When a Si atom (bonded to 2 Cl, and to O of the surface) of intact adsorbed SiCl2 on amorphous HfO2 with a surface OH density of 6.7 nm⁻² (areal coverage of 0.84 per square nanometer) is calculated with r2SCAN ΔSCF on r2SCAN+rVV10 geometries (remark: not checked against measurements; one small patch, and a learned potential made the glass; a bond of the surface opens), the core-level Si 2p3/2 binding-energy shift (relative to Si bonded to 2 Cl in gaseous SiCl2) is -3.93 eV, the initial-state part of the Si 2p3/2 shift (relative to Si bonded to 2 Cl in gaseous SiCl2) is -2.29 eV and the final-state (screening) part of the Si 2p3/2 shift (relative to Si bonded to 2 Cl in gaseous SiCl2) is -1.64 eV.

When a Si atom (bonded to H and 3 Cl, and to N of the surface) of intact adsorbed SiHCl3 on bare (0001) face of beta-Si3N4 (areal coverage of 0.67 per square nanometer) is calculated with PBEsol ΔSCF on r2SCAN+rVV10 geometries (remark: not checked against measurements; the surface is metastable, as it has a lower form; at best metastable, as a reacted form is lower; less sure, as electrons probably drifted into a level that the hole pulls down), the core-level Si 2p3/2 binding-energy shift (relative to Si bonded to H and 3 Cl in gaseous SiHCl3) is -0.23 eV.

When a Si atom (in Cl5Si2; bonded to 3 Cl and Si) of the adsorbed product of the step O-H* + Si2Cl6 → O-Si(SiCl3)Cl2* + HCl (SiCl3 = trichlorosilyl) on hydroxylated α-quartz SiO2(0001) (9.7 geminal OH/nm²) (areal coverage of 0.70 per square nanometer) is calculated with HSE06 ΔSCF on r2SCAN+rVV10 geometries (remark: not checked against measurements; the product may have lower forms), the core-level Si 2p3/2 binding-energy shift (relative to Si bonded to 3 Cl and Si in gaseous Si2Cl6) is -0.55 eV.

We ran r2SCAN ΔSCF on r2SCAN+rVV10 geometries on a Si atom (in C6H14NSi; bonded to N, and to 3 Pt of the surface) of reacted SiH3(NiPr2) (split into C6H14NSi (on Pt) and 3 × H (on Pt)) on bare Pt(111) (coverage 0.94 per nm²) (remark: not checked against measurements; other products may be lower) and found that its core-level Si 2p3/2 binding-energy shift (relative to Si bonded to 3 H and N in gaseous SiH3(NiPr2), after adding the adsorbate-free surface's work function) is -0.89 eV, its initial-state part of the Si 2p3/2 shift (relative to Si bonded to 3 H and N in gaseous SiH3(NiPr2), after adding the adsorbate-free surface's work function) is 2.35 eV and its final-state (screening) part of the Si 2p3/2 shift (relative to Si bonded to 3 H and N in gaseous SiH3(NiPr2), after adding the adsorbate-free surface's work function) is -3.24 eV.

We ran r2SCAN ΔSCF on r2SCAN+rVV10 geometries on a Si atom (in Cl2Si; bonded to 2 Cl, and to 2 O of the surface) of the adsorbed product of the step O-H* + O-SiCl3* → (O)2SiCl2* + HCl (earlier: SiCl4 binds at O-H and loses Cl as HCl) on amorphous InGaZnO4 with a surface OH density of 6.9 nm⁻² (areal coverage of 0.86 per square nanometer) (remark: not checked against measurements; one small patch, and a learned potential made the glass; the surface is metastable, as it has a lower form; the product may have lower forms) and found that its core-level Si 2p3/2 binding-energy shift (relative to Si bonded to 4 Cl in gaseous SiCl4) is -2.76 eV, its initial-state part of the Si 2p3/2 shift (relative to Si bonded to 4 Cl in gaseous SiCl4) is -1.97 eV and its final-state (screening) part of the Si 2p3/2 shift (relative to Si bonded to 4 Cl in gaseous SiCl4) is -0.79 eV.

We ran r2SCAN ΔSCF on r2SCAN+rVV10 geometries on a Si atom (bonded to N and 3 C) of intact adsorbed trimethyl(pyrrolidino)silane on clean Cu(111) (areal coverage of 0.67 per square nanometer) (remark: not checked against measurements) and found that its core-level Si 2p3/2 binding-energy shift (relative to Si bonded to N and 3 C in gaseous SiMe3(NC4H8), after adding the adsorbate-free surface's work function) is -0.05 eV, its initial-state part of the Si 2p3/2 shift (relative to Si bonded to N and 3 C in gaseous SiMe3(NC4H8), after adding the adsorbate-free surface's work function) is 1.56 eV and its final-state (screening) part of the Si 2p3/2 shift (relative to Si bonded to N and 3 C in gaseous SiMe3(NC4H8), after adding the adsorbate-free surface's work function) is -1.61 eV.

When a Si atom (bonded to 2 H and 2 N) of intact adsorbed SiH2(NEt2)2 on clean Ir(111) (areal coverage of 0.63 per square nanometer) is calculated with RPBE ΔSCF on r2SCAN+rVV10 geometries (remark: not checked against measurements; at best metastable, as a reacted form is lower; a charge-transfer final state, so the main line may lie higher), the core-level Si 2p3/2 binding-energy shift (relative to Si bonded to 2 H and 2 N in gaseous SiH2(NEt2)2, after adding the adsorbate-free surface's work function) is 0.12 eV.

We ran PBEsol ΔSCF on r2SCAN+rVV10 geometries on a Si atom (bonded to 2 F, and to O of the surface) of intact adsorbed SiF2 on OH- and H-passivated Si(100)-2×1 (one of each per dimer, OH lining one side of the row and H the other) (areal coverage of 0.85 per square nanometer) (remark: not checked against measurements; the surface is metastable, as it has a lower form; at best metastable, as a reacted form is lower) and found that its core-level Si 2p3/2 binding-energy shift (relative to Si bonded to 2 F in gaseous SiF2) is -3.68 eV.

We ran r2SCAN ΔSCF on r2SCAN+rVV10 geometries on a Si atom (in SiH3; bonded to 3 H, and to Ge of the surface) of reacted trisilylamine (split into SiH3 (on Ge) and H6NSi2 (on Si)) on bare Si0.5Ge0.5(100) slab with surface dimers buckled in a p(2 × 2) pattern (areal coverage of 0.82 per square nanometer) (remark: not checked against measurements; one random arrangement of the alloy; other products may be lower) and found that its core-level Si 2p3/2 binding-energy shift (relative to Si bonded to 3 H and N in gaseous SiH3(NSi2H6)) is -2.05 eV, its initial-state part of the Si 2p3/2 shift (relative to Si bonded to 3 H and N in gaseous SiH3(NSi2H6)) is 0.20 eV and its final-state (screening) part of the Si 2p3/2 shift (relative to Si bonded to 3 H and N in gaseous SiH3(NSi2H6)) is -2.25 eV.

We ran HSE06 ΔSCF on r2SCAN+rVV10 geometries on a Si atom (in a molecule with no bond to the surface; bonded to 2 H and 2 N) of intact adsorbed SiH2(NHtBu)2 on hydroxylated (0001) surface of α-Al2O3 with a bridging OH density of 15.3 nm⁻² (areal coverage of 0.73 per square nanometer) (remark: not checked against measurements) and found that its core-level Si 2p3/2 binding-energy shift (relative to Si bonded to 2 H and 2 N in gaseous SiH2(NHtBu)2) is -0.74 eV.

When a Si atom (bonded to 2 C and 2 Cl, and to N of the surface) of intact adsorbed SiMe2Cl2 on pristine TiN (100) facet (areal coverage of 0.86 per square nanometer) is calculated with r2SCAN ΔSCF on r2SCAN+rVV10 geometries (remark: not checked against measurements; partly dissociated, with a bond stretched by over 18%; at best metastable, as a reacted form is lower), the core-level Si 2p3/2 binding-energy shift (relative to Si bonded to 2 C and 2 Cl in gaseous SiMe2Cl2, after adding the adsorbate-free surface's work function) is -3.15 eV, the initial-state part of the Si 2p3/2 shift (relative to Si bonded to 2 C and 2 Cl in gaseous SiMe2Cl2, after adding the adsorbate-free surface's work function) is -0.84 eV and the final-state (screening) part of the Si 2p3/2 shift (relative to Si bonded to 2 C and 2 Cl in gaseous SiMe2Cl2, after adding the adsorbate-free surface's work function) is -2.31 eV.

When a Si atom (bonded to O and 3 C) of intact adsorbed SiMe3(OMe) on clean monoclinic ZrO2(-111) surface (areal coverage of 0.75 per square nanometer) is calculated with HSE06 ΔSCF on r2SCAN+rVV10 geometries (remark: not checked against measurements; at best metastable, as a reacted form is lower), the core-level Si 2p3/2 binding-energy shift (relative to Si bonded to O and 3 C in gaseous SiMe3(OMe)) is 0.37 eV.